formula & space group & theory & remark & energy of mixing from In3GaTe2Se2 and Al3GaTe2Se2 in the C2 structure [meV/atom] \\
\hline
Al$_2$InGaTe$_2$Se$_2$ & C2, monoclinic & LDA & doubtful: it includes the strain energy of another functional's geometry & -53.10 \\